Calculated properties

According to r2SCAN meta-GGA, Sn2Au2CaSr (space group No. 164) (remark: doubtful) has an average DOS within approximately ±0.4 eV of the Fermi level of 0.357 states/eV per atom.
According to HSE06 hybrid DFT, O(N) (site 5 of 5) in ordered In0.8Al0.2N (space group No. 160) (1/15 substitution) (remark: doubtful: it includes the strain energy of another functional's geometry) has a substitutional energy of -2.2 eV.
At the DFT (PBEsol) level, Au(Mg)[0] in AlAu5Mg (space group No. 123) (28-atom simulation cell, with respect to the elemental phases) (remark: doubtful) shows an energy of formation of 1.8 eV.
At the MACE-MPA-0 (machine-learned potential) level, Bi2Ba2S5(110) (space group No. 12) (slab thickness = 9.7 Å) shows a surface energy per unit area of 0.3 J m-2.
According to PET-OMAD-S (machine-learned potential), Al2PtBa(001) (space group No. 63) (slab thickness = 14.6 Å) has a surface energy per unit area of 1.0 J m-2.
According to DFT (PBEsol), V(As)[0] in UAsS (space group No. 139) (30-atom simulation cell, with respect to the elemental phases) has an energy of formation of 0.9 eV.
According to r2SCAN meta-GGA, CaSrSe3S (space group No. 39) has a calculated band gap of 0.9 eV.
At the DFT (PBEsol) level, V(Ge)[0] (site 2 of 4) in Pd3RhGe4 (space group No. 6) (32-atom simulation cell, with respect to the elemental phases) shows an energy of formation of 2.1 eV.